DFT results

## orthorhombic Ni2GeSi (#26), (010) slab, film thickness 5.6 Å
DFT (PBE) results
calculated energy band gap: 0.00 eV

## tetragonal Li4BaP2 (#141), (110) slab, film thickness 8.2 Å
DFT (PBEsol) results
calculated energy band gap: 0.21 eV

## trigonal Ga3AsSb2 (#156), (11-20) slab, film thickness 8.6 Å
DFT (PBE) results
calculated energy band gap: 0.70 eV

## Nb2O5 (Pmmn)
DFT (PBEsol) results
calculated energy band gap: 2.19 eV
observed: Nb2O5 (phase not stated): band gap 3.4 eV (n-type)

## L12 NbCo3 (Pm-3m)
DFT (PBEsol) results
calculated energy band gap: 0.00 eV

## hexagonal HfSe (#187)
DFT-LDA results
calculated energy band gap: 0.00 eV

## InSb3Se3TeS2, sheet
LAK results
calculated energy band gap: 0.99 eV

## trigonal Li5In4 (#164), (0001) slab, film thickness 8.8 Å
DFT (PBEsol) results
calculated energy band gap: 0.00 eV

## monoclinic NaMnF4 (#14), (001) slab, film thickness 5.6 Å
DFT (PBE) results
calculated energy band gap: 2.30 eV

## monoclinic Hf2WTiC4 (#12), (010) slab, film thickness 7.9 Å
DFT (PBEsol) results
calculated energy band gap: 0.00 eV

## orthorhombic Nb2AsP (#25), (100) slab, film thickness 8.4 Å
HSE06 hybrid DFT results
calculated energy band gap: 0.00 eV

## monoclinic SnGeSb4Te8 (#8), two-dimensional (2D) nanosheet, 2-layer slab
DFT-LDA results
calculated energy band gap: 0.00 eV

## rhombohedral Zn5S3Se2 (#160), (11-20) slab, film thickness 5.9 Å
DFT (PBE) results
calculated energy band gap: 2.39 eV

## cubic BiCl3 (#221)
DFT (PBE) results
calculated energy band gap: 1.18 eV

## Pb2P2S7 (C2)
HSE06@PBE results
calculated energy band gap: 2.40 eV

## TiSi, thin film exposing the (100) face, approximately 10 Å thick
vdW-DF2 results
calculated energy band gap: 0.00 eV